First-principles data

A C atom (in C5HF6O2; bonded to O and 2 C; one of 2 alike) of reacted hexafluoroacetylacetone (enol) (split into C5HF6O2 (on Si) and H (on O)) on dried amorphous SiO2, with strained, exposed Si and 1.4 free OH per nm² (coverage 0.69 per nm²) was studied in PBEsol ΔSCF on r2SCAN+rVV10 geometries (remark: its lab check passed, but had no case like this; one small patch, and a learned potential made the glass; the surface is metastable, as it has a lower form; other products may be lower), where its C 1s XPS peak position on a binding-energy scale zeroed at the adsorbate-free surface's vacuum level and calibrated with one measured line equals 293.65 eV.
Within r2SCAN meta-GGA, an O atom (bonded to 1 In, 1 Ga and 1 Zn; 2.98 Å from the defect) at interstitial H (charge +1; as a hydroxyl; nearest metals Ga at 2.4 Å, In at 2.6 Å, Zn at 3.2 Å, Zn at 3.4 Å and Ga at 3.8 Å) in amorphous InGaZnO4 of low density (5.24 g/cm³) (remark: not checked against measurements; a learned potential made the glass; the structure isn't a minimum in HSE06; without the cell's charged background, about 0.2 eV higher per unit of positive charge; with the core hole its sign may differ) is found to have an initial-state O 1s binding energy relative to the average for oxygen in the defect-free film of 0.29 eV and a defect-induced initial-state shift in the O 1s binding energy of the same atom of 0.29 eV.
The reaction PhSH → SPh* + H* (by S-H scission; PhSH = benzenethiol) on clean ruthenium (0001) surface (1.01 nm² slab cell, gas phase at 10 Pa) was studied in transition-state theory on rev-vdW-DF2//r2SCAN+rVV10 (remark: this method missed its lab check on sticking probabilities; the saddle may be that of another motion), where its Arrhenius E_a of the reaction from the adsorbed state at 250 °C equals 0.19 eV, its log10 of the forward rate constant from the adsorbed state (s⁻¹) at 250 °C equals 10.7, its log10 of the back-reaction rate constant in s⁻¹ at 250 °C equals -2.1 and its log10 of the reaction probability at 250 °C equals 0.0.
*SiH2Cl2 → *SiH2Cl + *Cl over Mo(110) was studied in harmonic transition-state theory on rev-vdW-DF2 (remark: this method missed its lab check on barriers; it probably has a faster way to split), where its log10 k_f(200 °C) in s⁻¹ equals 12.6, its log10 k_f(300 °C) in s⁻¹ equals 12.6, its log10 k_f(400 °C) in s⁻¹ equals 12.6, its log10 of the reverse rate constant in s⁻¹ at 300 °C, per site at unit coverages equals 3.8 and its log10 of the fraction of gas-phase collisions with the surface that lead to reaction at 300 °C equals 0.0.
Within r2SCAN+rVV10, a C atom (bonded to 3 F and C; C-F 1.33 to 1.35 Å, C-C 1.54 Å) of intact adsorbed hexafluoroacetylacetone (enol) on a-HfO2 (6.7 OH/nm²) (coverage = 0.84/nm2) (remark: one small patch, and a learned potential made the glass; at best metastable, as a reacted form is lower; a bond of the surface opens) is found to have a Δz above the uppermost heavy atom of the adsorbate-free surface of 0.4 angstrom.